Simulation summary

the gas-phase dissociation MoF5(SH) → MoF5 + SH by r2SCAN-D4//ωB97X-D3(BJ) (remark: not checked against measurements) → bond dissociation energy at 0 K 1.67 eV
gas-phase dissociation GeMe(OH) → GeMe + OH by CCSD(T)//ωB97X-D3(BJ) (remark: not checked against measurements) → bond dissociation energy at 0 K 4.44 eV
gas-phase dissociation MoEtCl3 → MoEtCl2 + Cl by ωB97M-V//ωB97X-D3(BJ) (remark: not checked against measurements) → bond dissociation energy at 0 K 3.70 eV
dissociation of gaseous Ta(NH2)4 into Ta(NH2)3 and NH2 by CCSD(T)//ωB97X-D3(BJ) (remark: not checked against measurements) → bond dissociation energy at 0 K 3.85 eV
gas-phase dissociation YCl2(OMe) → YCl(OMe) + Cl by r2SCAN-D4//ωB97X-D3(BJ) (remark: not checked against measurements) → bond dissociation energy at 0 K 5.30 eV
the gas-phase dissociation Ru(cod)(CO)2 → Ru(cod)(CO) + CO, cod: 1,5-cyclooctadiene by PBE0-D3(BJ)//ωB97X-D3(BJ) (remark: not checked against measurements) → bond dissociation energy at 0 K 1.87 eV
dissociation of gaseous RhF(OH) into RhF and OH by CCSD(T)//ωB97X-D3(BJ) (remark: not checked against measurements) → bond dissociation energy at 0 K 3.50 eV
gas-phase dissociation TiCpF → TiCp + F by ωB97M-V//ωB97X-D3(BJ) (remark: not checked against measurements; a ground state's spin is unsure) → bond dissociation energy at 0 K 6.75 eV